Computed values

At the r²SCAN+rVV10 level, the reaction O-H* + Ru(PhEt)(Et-chd) → O-Ru(PhEt)(Et-chd·H)* (Ru(PhEt)(Et-chd) = (1-ethyl-1,4-cyclohexadiene)(ethylbenzene)ruthenium) on TiN(111) covered by a complete O layer continuing the N sublattice, with H on one third of the O atoms (0.93 nm² cell) (remark: not checked against measurements) shows a ΔE_rxn (separated reactants → adsorbed products) of -0.59 eV.

According to rev-vdW-DF2//r²SCAN+rVV10, bis(ethylcyclopentadienyl)ruthenium adsorbed on a full inhibitor layer of octylphosphonic acid (bound by OctPO3H2 → PC8H18O3* + ½ H2; 5.7 per nm²), less one molecule per cell, on clean Ru(0001) surface (1.57 nm² cell) (remark: not checked against measurements; the reference layer relaxed to a lower form) has an adsorption energy of the intact molecule, negative when bound of -0.61 eV.

At the optB88-vdW//r²SCAN+rVV10 level, the reaction O-H* + RuCpEt(CO)2 → O-Ru(C5H5)(CO)2* + C2H6 (RuCpEt(CO)2 = dicarbonyl(cyclopentadienyl)(ethyl)ruthenium) at a full inhibitor layer of acetic acid (bound by AcOH + OH* → C2H3O2* + H2O; 3.4 per nm²) on amorphous SiO2 with 4.1 OH/nm² (1.45 nm² cell) (remark: not checked against measurements; a higher saddle may lie on the way; a spectator ligand has slipped on or left its metal; an unconfirmed saddle; one patch of a glass that a learned potential made; the slab has a lower form) shows an energy of the transition state with respect to the separated reactants of 2.27 eV, an activation energy from the adsorbed state of 3.22 eV and an inhibitor-induced shift in transition-state energy (inhibited minus uninhibited surface, each at its best site) of 2.43 eV.

According to transition-state theory on optB88-vdW//r²SCAN+rVV10, the reaction Hf(NMe2)4 → Hf(NMe2)3* + NMe2* (Hf(NMe2)4 = tetrakis(dimethylamido)hafnium) at a full inhibitor layer of aniline (bound by aniline → C6H6N* + H*; 1.7 per nm²), less one molecule per cell, on amorphous HfO2 with no terminating surface groups (1.19 nm² cell, gas at 10 Pa) (remark: not checked against measurements; from a constrained structure, not a true saddle; one patch of a glass that a learned potential made; other bonds change too; the constraint may raise the top; the reference layer relaxed to a lower form; with estimated vibrations) has a log10 of the back-reaction rate constant in s⁻¹ at 250 °C of -5.7.

At the transition-state theory on optB88-vdW//r²SCAN+rVV10 level, the reaction [C4H9S]* + MoO2Br2 → Br* + [C4H9S]MoO2Br at a full inhibitor layer of butanethiol (bound by BuSH → C4H9S* + ½ H2; 6.1 per nm²) on clean W(110) surface (1.48 nm² cell, gas at 10 Pa) (remark: not checked against measurements; from a constrained structure, not a true saddle; the adsorbed precursor is ionized, so this holds only at about one per cell; the separated products may be too high; the top may be a constrained point on the way into the layer; with estimated vibrations) shows a log10(r_net / s⁻¹) per site at 250 °C, competing reactions neglected of -26.1, a log10(r_net / s⁻¹) per site at 400 °C, competing reactions neglected of -20.5 and a log10(r_net / s⁻¹) per site at 550 °C, competing reactions neglected of -16.9.

According to transition-state theory on optB88-vdW//r²SCAN+rVV10, the reaction [C2H3O2]* + HfCp2Me2 → Me* + [C2H3O2]Hf(C5H5)2Me* (HfCp2Me2 = bis(cyclopentadienyl)dimethylhafnium) at a full inhibitor layer of acetic acid (bound by AcOH → C2H3O2* + ½ H2; 6.7 per nm²), less one molecule per cell, on clean Cu(111) surface (1.48 nm² cell, gas at 10 Pa) (remark: not checked against measurements; from a constrained structure, not a true saddle; with estimated vibrations) has an Arrhenius activation energy referenced to the adsorbed state at 250 °C of 0.67 eV, a log10 of the rate constant from the adsorbed state in s⁻¹ at 250 °C of 5.6, a log10 of the back-reaction rate constant in s⁻¹ at 250 °C of -1.3 and a log10(r_fwd / s⁻¹) per site at 250 °C, reverse reaction neglected of -2.1.

At the r²SCAN+rVV10 level, H2 adsorbed on AlN(0001), with NH2 on three in four of the top Al atoms and NH3 on the rest, carrying the product of N-H* + RuCp2 → N-Ru(C5H5)* + CpH (1.00 nm² cell) (remark: the polar slab has an unscreened field; the reference surface relaxed to a lower form) shows a change in the surface-normal dipole moment per cell on adsorption, positive if its positive end is on the vacuum side of 0.00 e Å, a ΔE_ZPE of adsorption of 0.05 eV and a harmonic adsorption entropy at 250 °C and 1 bar of -68 J/(mol K).